| crystal | space group | system | functional | remark | result |
|---|---|---|---|---|---|
| perovskite YGaO3 | - | Zn-on-Ga substitution (Zn_Ga), on 1 of 8 sublattice sites | BEEF-vdW | doubtful: it includes the strain energy of another functional's geometry | substitutional energy 2.8 eV |
| BaRu2O6 | No. 55 | (100) facet, 9.0 Å thin film | MACE-MPA-0 (machine-learned potential) | - | surface energy 0.7 J/m2 |
| MgPd3O6 | No. 65 | Na-on-Mg substitution (Na_Mg), on 1 of 4 sublattice sites | GGA-PBEsol | - | substitutional energy 3.2 eV |
| TiNbMnRu | P4mm | - | r²SCAN | - | unit cell dimension a 3.062 Å; c-axis lattice parameter 6.127 Å |
| ScRh3Si7 | R-3c | Ge substituting for Si (8-fold site), 1 in 28 | r2SCAN+D3(BJ) | doubtful: it includes the strain energy of another functional's geometry | substitutional energy 0.5 eV |
| MnIr2Ni6 | No. 2 | (001) facet, 16.2 Å thin film | r²SCAN | not the ground state | average distance from each atom to its closest neighbor 2.447 Å; film thickness (nucleus to nucleus) 15.46 Å; shortest nearest-neighbor distance 2.373 Å |
| MnCo2 | No. 63 | (001) facet, 5.8 Å thin film | vdW-DF2 | doubtful | net spin moment 0.2 Bohr magnetons per atom |
| V2AlC MAX phase | - | Br-on-C substitution (Br_C), on 1 of 8 sublattice sites | vdW-DF3-opt2 | doubtful: it includes the strain energy of another functional's geometry | substitutional energy 5.4 eV |
| VSn | No. 191 | - | SCAN+rVV10 | doubtful: the average over energy may be far from the value at the Fermi level itself, and can even change the other way | density of electronic states g(E) within roughly 0.2 eV on either side of the Fermi level 0.743 states/eV per atom |
| Ge5Si2C | Pm | neutral F interstitial, 32-atom cell | GFN1-xTB (tight binding) | - | density of electronic states g(E) within roughly 0.4 eV on either side of the Fermi level 0.259 states/eV per atom |
| Mg2Y3In | No. 164 | - | GGA-PBEsol | without LO-TO splitting | highest phonon wavenumber at q = 0 (without LO–TO splitting) 231 cm^-1 |
| InHBr | No. 12 | (001) facet, 13.4 Å thin film | optB88-vdW | - | E_vac − E_CBM 3.1 eV |
| CoGaGe | F-43m | (110) surface, 5.9 Å film | r²SCAN | doubtful | density of electronic states g(E) within roughly 0.2 eV on either side of the Fermi level 0.787 states/eV per atom |
| CaVF5 | C2/c | - | HSE06 | - | unit cell dimension a 9.050 Å; b-axis length 6.497 Å; c-axis lattice parameter 7.701 Å |
| ordered Zr0.875Ti0.125N | No. 123 | neutral vacant N site (Va_N) (site 4 of 4), 32-site supercell, all Δμ = 0 relative to the elemental phases | PET-MAD-S 1.6 (machine-learned potential) | - | defect formation enthalpy ΔH_f 3.0 eV |
| MnSn4Te5 | No. 79 | (110) facet, 13.8 Å thin film | r2SCAN+rVV10 | not the ground state | net spin moment 0.5 Bohr magnetons per atom |